Computed values

We ran r²SCAN on RuIrO4 [P21/c] and found that its formation energy per atom is -1.02 eV atom⁻¹.

When RbKSe3 [Cmc21] is calculated with PBEsol, the formation energy per atom is -0.80 eV atom⁻¹.

We ran revPBE on B2 CaTl and found that its formation energy per atom is -0.45 eV atom⁻¹. In the lab, it shows a formation enthalpy of -0.846 eV/atom (CsCl type, 298 K).

We ran PW91 on orthorhombic ordered Cs0.5K0.5CaSb [Pmmm] (remark: doubtful: it includes the strain energy of another functional's geometry) and found that its formation energy per atom is -0.58 eV atom⁻¹.

When hexagonal CdPbTeSe [P-6m2] is calculated with rev-vdW-DF2, the formation energy per atom is -0.26 eV atom⁻¹.

When tetragonal ZrWTe8 [P422] is calculated with r²SCAN (remark: doubtful: it includes the strain energy of another functional's geometry), the formation energy per atom is -0.29 eV atom⁻¹.

When hexagonal VReS2Se2 [P-6m2] is calculated with r²SCAN (remark: doubtful: it includes the strain energy of another functional's geometry), the formation energy per atom is -0.59 eV atom⁻¹.

When tetragonal Ba2NbSnO6 [I4/m] is calculated with r²SCAN, the formation energy per atom is -2.76 eV atom⁻¹.

We ran PBEsol on trigonal ordered Cd0.5Mg0.5S0.75Te0.25 [P3m1] and found that its formation energy per atom is -0.91 eV atom⁻¹.

When ZrNbHf2Si4 [Pmmm] is calculated with PBE (remark: doubtful: it includes the strain energy of another functional's geometry), the formation energy per atom is -0.45 eV atom⁻¹.

We ran PBE+D3(BJ) on Ag3SnP7 [P21/m] (remark: doubtful: it includes the strain energy of another functional's geometry) and found that its formation energy per atom is -0.06 eV atom⁻¹.

When Ge2SSe [Amm2] is calculated with LDA (remark: doubtful: it includes the strain energy of another functional's geometry), the formation energy per atom is -0.19 eV atom⁻¹.

We ran rVV10 on rhombohedral HgSbSe2 [R-3m] (remark: doubtful: it includes the strain energy of another functional's geometry) and found that its formation energy per atom is -0.14 eV atom⁻¹.

We ran r²SCAN on monoclinic SbB5P6 [Cm] (remark: doubtful: it includes the strain energy of another functional's geometry) and found that its formation energy per atom is -0.14 eV atom⁻¹.

We ran PBEsol on CsLiTa2O6 [P4/mmm] and found that its formation energy per atom is -2.56 eV atom⁻¹.

When ScInN2 [P3m1] is calculated with LAK, the formation energy per atom is -1.02 eV atom⁻¹.

When rhombohedral AgFe2Co3O8 [R3m] is calculated with PBE+U, the formation energy per atom is -1.28 eV atom⁻¹.

When monoclinic TiCrN2 [P2/m] is calculated with PBEsol, the formation energy per atom is -1.27 eV atom⁻¹.

When monoclinic ordered Si0.5Sn0.5 [Cm] is calculated with PET-MAD-S 1.6 (machine-learned potential), the formation energy per atom is 0.14 eV atom⁻¹.

When monoclinic MgZn2 [C2/c] is calculated with PBEsol, the formation energy per atom is -0.02 eV atom⁻¹. As measured, MgZn2 (MgZn2 type (C14), P63/mmc) has a formation enthalpy of -32.7 kJ/mol, or -0.113 eV/atom (298 K).

When trigonal NbMo3Se4Te4 [P3m1] is calculated with PET-OMat-S (machine-learned potential) (remark: doubtful: it includes the strain energy of another functional's geometry), the formation energy per atom is -0.47 eV atom⁻¹.

When monoclinic HfV2MoN4 [P2/m] is calculated with SevenNet-l3i5 (machine-learned potential), the formation energy per atom is -0.98 eV atom⁻¹.

When rhombohedral ordered Sn0.75Ge0.25O2 [R-3] is calculated with r²SCAN (remark: doubtful: it includes the strain energy of another functional's geometry), the formation energy per atom is -1.75 eV atom⁻¹.

When trigonal Nb5SiC6 [P31m] is calculated with LDA, the formation energy per atom is -0.24 eV atom⁻¹.

When CoPt3Ge2Si2 [Pm] is calculated with SCAN (remark: doubtful: it includes the strain energy of another functional's geometry), the formation energy per atom is -0.64 eV atom⁻¹.

When orthorhombic MgSiAs2 [Pna2_1] is calculated with LDA, the formation energy per atom is -0.30 eV atom⁻¹.

We ran PBEsol on trigonal In3Ga2AlP6 [P3m1] and found that its formation energy per atom is -0.29 eV atom⁻¹.

We ran PBE on Ca2Hf2SiCl5 [Immm] (remark: doubtful: it includes the strain energy of another functional's geometry) and found that its formation energy per atom is -1.51 eV atom⁻¹.

When VWO5 [I4mm] is calculated with PBE (remark: doubtful: it includes the strain energy of another functional's geometry), the formation energy per atom is -2.17 eV atom⁻¹.

We ran PBE on MnP-type IrSi and found that its formation energy per atom is -0.68 eV atom⁻¹. Measurements on IrSi (Pnma) find a formation enthalpy of -134 kJ/mol (298 K).

When triclinic LiAgAu2I8 [P-1] is calculated with PBE+D3(BJ), the formation energy per atom is -0.55 eV atom⁻¹.

When hexagonal NbWCo6 [P-6m2] is calculated with rSCAN (remark: doubtful: it includes the strain energy of another functional's geometry), the formation energy per atom is 0.03 eV atom⁻¹.